First-principles data

formula  case  method  remark  result
Br–Te pair (neutral atoms, isolated)  zero of energy at infinitely separated atoms, lowest electronic state obtained  scalar-relativistic Hartree-Fock  not checked against measurements  pair potential V(r) at r = 0.3 Å 10728.8 eV; pair potential V(r) at r = 0.35 Å 7321.0 eV; pair potential V(r) at r = 0.4 Å 5125.4 eV; pair potential V(r) at r = 0.45 Å 3617.3 eV; pair potential V(r) at r = 0.5 Å 2639.4 eV; pair potential V(r) at r = 0.6 Å 1514.8 eV
an isolated pair of neutral Ag and Sb atoms  lowest electronic state found, relative to the separate atoms  scalar-relativistic PBE0  not checked against measurements  pair potential V(r) at r = 1.4 Å 46.61 eV; pair potential V(r) at r = 1.5 Å 29.62 eV; pair potential V(r) at r = 1.6 Å 18.62 eV; pair potential V(r) at r = 1.8 Å 6.726 eV; pair potential V(r) at r = 2 Å 1.589 eV; pair potential V(r) at r = 2.2 Å -0.580 eV
an isolated pair of neutral Be and Y atoms  lowest electronic state found, relative to the separate atoms  scalar-relativistic MP2  not checked against measurements  pair potential V(r) at r = 0.35 Å 980.3 eV; pair potential V(r) at r = 0.4 Å 701.5 eV; pair potential V(r) at r = 0.45 Å 511.2 eV; pair potential V(r) at r = 0.5 Å 380.5 eV; pair potential V(r) at r = 0.6 Å 224.8 eV; pair potential V(r) at r = 0.7 Å 141.9 eV
As–Tc pair (neutral atoms, isolated)  zero of energy at infinitely separated atoms, lowest electronic state obtained  scalar-relativistic CCSD(T)  not checked against measurements; less sure, as one determinant describes the pair poorly  pair potential V(r) at r = 1.2 Å 65.54 eV
Be–Br pair (neutral atoms, isolated)  zero of energy at infinitely separated atoms, lowest electronic state obtained  scalar-relativistic PBE0  not checked against measurements  pair potential V(r) at r = 0.1 Å 9749.8 eV; pair potential V(r) at r = 0.125 Å 6755.6 eV; pair potential V(r) at r = 0.15 Å 4883.1 eV; pair potential V(r) at r = 0.2 Å 2788.9 eV; pair potential V(r) at r = 0.25 Å 1755.7 eV; pair potential V(r) at r = 0.3 Å 1194.8 eV
Mg–Ti pair (neutral atoms, isolated)  zero of energy at infinitely separated atoms, lowest electronic state obtained  scalar-relativistic PBE0  not checked against measurements  pair potential V(r) at r = 0.45 Å 814.5 eV; pair potential V(r) at r = 0.5 Å 595.5 eV; pair potential V(r) at r = 0.6 Å 343.1 eV; pair potential V(r) at r = 0.7 Å 216.7 eV; pair potential V(r) at r = 0.8 Å 146.8 eV; pair potential V(r) at r = 0.9 Å 101.5 eV
V–Hf pair (neutral atoms, isolated)  zero of energy at infinitely separated atoms, lowest electronic state obtained  scalar-relativistic Hartree-Fock  not checked against measurements  pair potential V(r) at r = 0.3 Å 9236.5 eV; pair potential V(r) at r = 0.35 Å 6144.8 eV; pair potential V(r) at r = 0.4 Å 4177.6 eV; pair potential V(r) at r = 0.45 Å 2900.2 eV; pair potential V(r) at r = 0.5 Å 2066.8 eV; pair potential V(r) at r = 0.6 Å 1121.0 eV
Co–Hg pair (neutral atoms, isolated)  zero of energy at infinitely separated atoms, lowest electronic state obtained  scalar-relativistic Hartree-Fock  not checked against measurements  pair potential V(r) at r = 0.8 Å 457.7 eV; pair potential V(r) at r = 0.9 Å 281.9 eV; pair potential V(r) at r = 1 Å 180.2 eV; pair potential V(r) at r = 1.1 Å 118.1 eV; pair potential V(r) at r = 1.2 Å 79.87 eV; pair potential V(r) at r = 1.3 Å 54.09 eV